DFT results

Hf1 S4 Ti1 [P2/m, #10]
functional: r2SCAN+rVV10
46 component of the elastic stiffness tensor in Voigt notation: -3.1 GPa

Au1 In1 La2 [P4/mmm, #123]
functional: r²SCAN
11 component of the elastic stiffness tensor in Voigt notation: 78.6 GPa
12 component of the elastic stiffness tensor in Voigt notation: 44.4 GPa
13 component of the elastic stiffness tensor in Voigt notation: 52.2 GPa
33 component of the elastic stiffness tensor in Voigt notation: 82.2 GPa
44 component of the elastic stiffness tensor in Voigt notation: 24.2 GPa
66 component of the elastic stiffness tensor in Voigt notation: 28.9 GPa

O4 Pt1 Ti1 [I41md, #109]
functional: r²SCAN
11 component of the elastic stiffness tensor in Voigt notation: 473 GPa
12 component of the elastic stiffness tensor in Voigt notation: 35.5 GPa
13 component of the elastic stiffness tensor in Voigt notation: 198 GPa
33 component of the elastic stiffness tensor in Voigt notation: 437 GPa
44 component of the elastic stiffness tensor in Voigt notation: 105 GPa
66 component of the elastic stiffness tensor in Voigt notation: 23.8 GPa

C6H3N2SBr [P-1, #2]
functional: r2SCAN+rVV10
24 component of the elastic stiffness tensor in Voigt notation: 1.7 GPa
25 component of the elastic stiffness tensor in Voigt notation: 0.3 GPa
26 component of the elastic stiffness tensor in Voigt notation: 4.5 GPa
34 component of the elastic stiffness tensor in Voigt notation: -0.3 GPa
35 component of the elastic stiffness tensor in Voigt notation: -5.2 GPa
36 component of the elastic stiffness tensor in Voigt notation: 3.2 GPa

Ge1 I1 La1 [P-3m1, #164]
functional: r2SCAN+rVV10
11 component of the elastic stiffness tensor in Voigt notation: 56.9 GPa
12 component of the elastic stiffness tensor in Voigt notation: 34.5 GPa
13 component of the elastic stiffness tensor in Voigt notation: 12.0 GPa
33 component of the elastic stiffness tensor in Voigt notation: 36.5 GPa
44 component of the elastic stiffness tensor in Voigt notation: 10.9 GPa
14 component of the elastic stiffness tensor in Voigt notation: 4.9 GPa

Pd4 Sn2 Sr3 [C2/m, #12]
functional: r²SCAN
46 component of the elastic stiffness tensor in Voigt notation: 5.6 GPa

V2NiPd6 [Fmmm]
functional: r²SCAN
44 component of the elastic stiffness tensor in Voigt notation: 92.9 GPa
55 component of the elastic stiffness tensor in Voigt notation: 107 GPa
66 component of the elastic stiffness tensor in Voigt notation: 92.0 GPa

Al2 Ca1 Ge2 O8 [P-3, #147]
functional: r²SCAN
15 component of the elastic stiffness tensor in Voigt notation: 6.9 GPa

Ge1 Se4 Sn3 [Pm, #6]
functional: r2SCAN+rVV10
46 component of the elastic stiffness tensor in Voigt notation: 1.7 GPa

Hf4 N8 Sc3 [C2/m, #12]
functional: r²SCAN
11 component of the elastic stiffness tensor in Voigt notation: 468 GPa
12 component of the elastic stiffness tensor in Voigt notation: 108 GPa
13 component of the elastic stiffness tensor in Voigt notation: 108 GPa
22 component of the elastic stiffness tensor in Voigt notation: 446 GPa
23 component of the elastic stiffness tensor in Voigt notation: 107 GPa
33 component of the elastic stiffness tensor in Voigt notation: 427 GPa

Al3 Mn1 Sc4 [Pmmm, #47]
functional: r²SCAN
44 component of the elastic stiffness tensor in Voigt notation: 15.9 GPa
55 component of the elastic stiffness tensor in Voigt notation: 82.7 GPa
66 component of the elastic stiffness tensor in Voigt notation: 83.9 GPa

Ga2 In1 Mo1 O6 [C2/c, #15]
functional: r2SCAN+U
11 component of the elastic stiffness tensor in Voigt notation: 219 GPa
12 component of the elastic stiffness tensor in Voigt notation: 137 GPa
13 component of the elastic stiffness tensor in Voigt notation: 123 GPa
22 component of the elastic stiffness tensor in Voigt notation: 245 GPa
23 component of the elastic stiffness tensor in Voigt notation: 136 GPa
33 component of the elastic stiffness tensor in Voigt notation: 299 GPa

In1 La6 Mg1 [P4/mmm, #123]
functional: r²SCAN
remark: elastically unstable
11 component of the elastic stiffness tensor in Voigt notation: 68.7 GPa
12 component of the elastic stiffness tensor in Voigt notation: 6.5 GPa
13 component of the elastic stiffness tensor in Voigt notation: 22.7 GPa
33 component of the elastic stiffness tensor in Voigt notation: 37.6 GPa
44 component of the elastic stiffness tensor in Voigt notation: 20.7 GPa
66 component of the elastic stiffness tensor in Voigt notation: -1.2 GPa

Ge1 Se5 Y6 [C2/m, #12]
functional: r²SCAN
11 component of the elastic stiffness tensor in Voigt notation: 137 GPa
12 component of the elastic stiffness tensor in Voigt notation: 42.0 GPa
13 component of the elastic stiffness tensor in Voigt notation: 57.6 GPa
22 component of the elastic stiffness tensor in Voigt notation: 136 GPa
23 component of the elastic stiffness tensor in Voigt notation: 58.6 GPa
33 component of the elastic stiffness tensor in Voigt notation: 119 GPa

Cl3 F3 N3 P3 [Cmc21, #36]
functional: r2SCAN+rVV10
11 component of the elastic stiffness tensor in Voigt notation: 22.9 GPa
12 component of the elastic stiffness tensor in Voigt notation: 10.4 GPa
13 component of the elastic stiffness tensor in Voigt notation: 4.7 GPa
22 component of the elastic stiffness tensor in Voigt notation: 18.8 GPa
23 component of the elastic stiffness tensor in Voigt notation: 3.3 GPa
33 component of the elastic stiffness tensor in Voigt notation: 24.4 GPa

Sc2RhZn [Pmma]
functional: r²SCAN
11 component of the elastic stiffness tensor in Voigt notation: 171 GPa
12 component of the elastic stiffness tensor in Voigt notation: 84.0 GPa
13 component of the elastic stiffness tensor in Voigt notation: 58.3 GPa
22 component of the elastic stiffness tensor in Voigt notation: 152 GPa
23 component of the elastic stiffness tensor in Voigt notation: 89.5 GPa
33 component of the elastic stiffness tensor in Voigt notation: 190 GPa

Al2 Ga1 Hf3 Ni1 Pt2 [Amm2, #38]
functional: r²SCAN
44 component of the elastic stiffness tensor in Voigt notation: 87.6 GPa
55 component of the elastic stiffness tensor in Voigt notation: 109 GPa
66 component of the elastic stiffness tensor in Voigt notation: 111 GPa

Gd1 Ge3 Ni1 [Cmmm, #65]
functional: r²SCAN
44 component of the elastic stiffness tensor in Voigt notation: 61.3 GPa
55 component of the elastic stiffness tensor in Voigt notation: 61.4 GPa
66 component of the elastic stiffness tensor in Voigt notation: 76.1 GPa

Cd1 Cs1 Pb1 Rb1 [P21/m, #11]
functional: r²SCAN
11 component of the elastic stiffness tensor in Voigt notation: 19.2 GPa
12 component of the elastic stiffness tensor in Voigt notation: 5.8 GPa
13 component of the elastic stiffness tensor in Voigt notation: 10.1 GPa
22 component of the elastic stiffness tensor in Voigt notation: 17.4 GPa
23 component of the elastic stiffness tensor in Voigt notation: 10.3 GPa
33 component of the elastic stiffness tensor in Voigt notation: 17.2 GPa

Bi2 Mg1 Mn1 O6 [R3, #146]
functional: r2SCAN+U
11 component of the elastic stiffness tensor in Voigt notation: 234 GPa
12 component of the elastic stiffness tensor in Voigt notation: 111 GPa
13 component of the elastic stiffness tensor in Voigt notation: 50.9 GPa
33 component of the elastic stiffness tensor in Voigt notation: 169 GPa
44 component of the elastic stiffness tensor in Voigt notation: 56.7 GPa
14 component of the elastic stiffness tensor in Voigt notation: 12.3 GPa

CoPt5P [P4/mmm]
functional: r²SCAN
11 component of the elastic stiffness tensor in Voigt notation: 329 GPa
12 component of the elastic stiffness tensor in Voigt notation: 223 GPa
13 component of the elastic stiffness tensor in Voigt notation: 167 GPa
33 component of the elastic stiffness tensor in Voigt notation: 353 GPa
44 component of the elastic stiffness tensor in Voigt notation: 71.4 GPa
66 component of the elastic stiffness tensor in Voigt notation: 144 GPa

Ca1 O6 Rh1 Sr3 [R-3c, #167]
functional: r²SCAN
11 component of the elastic stiffness tensor in Voigt notation: 181 GPa
12 component of the elastic stiffness tensor in Voigt notation: 76.4 GPa
13 component of the elastic stiffness tensor in Voigt notation: 65.6 GPa
33 component of the elastic stiffness tensor in Voigt notation: 239 GPa
44 component of the elastic stiffness tensor in Voigt notation: 66.3 GPa
14 component of the elastic stiffness tensor in Voigt notation: 5.0 GPa

B2 Co1 Mn2 [Cmmm, #65]
functional: r²SCAN
44 component of the elastic stiffness tensor in Voigt notation: 168 GPa
55 component of the elastic stiffness tensor in Voigt notation: 200 GPa
66 component of the elastic stiffness tensor in Voigt notation: 174 GPa

Au4 Cu3 Zn2 [C2/m, #12]
functional: r²SCAN
46 component of the elastic stiffness tensor in Voigt notation: -0.5 GPa

MnSiO3 clinopyroxene
functional: r2SCAN+U
44 component of the elastic stiffness tensor in Voigt notation: 56.7 GPa
55 component of the elastic stiffness tensor in Voigt notation: 67.0 GPa
66 component of the elastic stiffness tensor in Voigt notation: 55.7 GPa
15 component of the elastic stiffness tensor in Voigt notation: -25.9 GPa
25 component of the elastic stiffness tensor in Voigt notation: -13.1 GPa
35 component of the elastic stiffness tensor in Voigt notation: -43.3 GPa

Ta1 V2 W3 [P4/mmm, #123]
functional: r²SCAN
11 component of the elastic stiffness tensor in Voigt notation: 370 GPa
12 component of the elastic stiffness tensor in Voigt notation: 197 GPa
13 component of the elastic stiffness tensor in Voigt notation: 199 GPa
33 component of the elastic stiffness tensor in Voigt notation: 377 GPa
44 component of the elastic stiffness tensor in Voigt notation: 46.1 GPa
66 component of the elastic stiffness tensor in Voigt notation: 50.0 GPa

Ag3 Bi1 [Pmmn, #59]
functional: r²SCAN
44 component of the elastic stiffness tensor in Voigt notation: 6.3 GPa
55 component of the elastic stiffness tensor in Voigt notation: 25.9 GPa
66 component of the elastic stiffness tensor in Voigt notation: 25.0 GPa

Cr3 Ni1 O24 P6 Te2 [P1, #1]
functional: r2SCAN+U
24 component of the elastic stiffness tensor in Voigt notation: -2.3 GPa
25 component of the elastic stiffness tensor in Voigt notation: -2.7 GPa
26 component of the elastic stiffness tensor in Voigt notation: 0.9 GPa
34 component of the elastic stiffness tensor in Voigt notation: -4.1 GPa
35 component of the elastic stiffness tensor in Voigt notation: 0.6 GPa
36 component of the elastic stiffness tensor in Voigt notation: -3.4 GPa

Y5CuS4 [C2/m]
functional: r²SCAN
46 component of the elastic stiffness tensor in Voigt notation: -18.0 GPa

Rh8 Ta1 [I4/mmm, #139]
functional: r²SCAN
11 component of the elastic stiffness tensor in Voigt notation: 500 GPa
12 component of the elastic stiffness tensor in Voigt notation: 120 GPa
13 component of the elastic stiffness tensor in Voigt notation: 209 GPa
33 component of the elastic stiffness tensor in Voigt notation: 414 GPa
44 component of the elastic stiffness tensor in Voigt notation: 189 GPa
66 component of the elastic stiffness tensor in Voigt notation: 113 GPa

TaNb12Sb3 [Pmmm]
functional: r²SCAN
11 component of the elastic stiffness tensor in Voigt notation: 317 GPa
12 component of the elastic stiffness tensor in Voigt notation: 107 GPa
13 component of the elastic stiffness tensor in Voigt notation: 109 GPa
22 component of the elastic stiffness tensor in Voigt notation: 324 GPa
23 component of the elastic stiffness tensor in Voigt notation: 111 GPa
33 component of the elastic stiffness tensor in Voigt notation: 316 GPa

Mn2Ga2Ge [C2/m]
functional: r²SCAN
11 component of the elastic stiffness tensor in Voigt notation: 123 GPa
12 component of the elastic stiffness tensor in Voigt notation: 55.0 GPa
13 component of the elastic stiffness tensor in Voigt notation: 11.5 GPa
22 component of the elastic stiffness tensor in Voigt notation: 141 GPa
23 component of the elastic stiffness tensor in Voigt notation: 17.9 GPa
33 component of the elastic stiffness tensor in Voigt notation: 208 GPa